Calculated properties

C13H9BrOS [P21, no. 4]
functional: r2SCAN+rVV10 shifted to the HSE06 gap
refractive index at long wavelengths: 1.96
electronic permittivity: 3.83
refractive index at 589 nm: 2.10
birefringence at long wavelengths: 0.020
birefringence at 589 nm: 0.104
Abbe number: 7.2

ZrSnSe2 [R-3m]
functional: r2SCAN+rVV10
nearest neighbours (Zr–Se): 2.68 Å
nearest neighbours (Sn–Se): 2.93 Å

KNa2BaFeTi3Si4O18 [P1]
functional: r2SCAN+U
quadrupole coupling size (Ba): 32.0 MHz
highest NQR line (Ba): 16.9 MHz
field gradient Vzz (Fe): 6.33 ×10²¹ V/m²
field gradient's asymmetry (Fe): 0.53

La6Pd2Sn [Immm]
functional: r2SCAN
states at Fermi level with spin-orbit coupling: 0.93 per eV per atom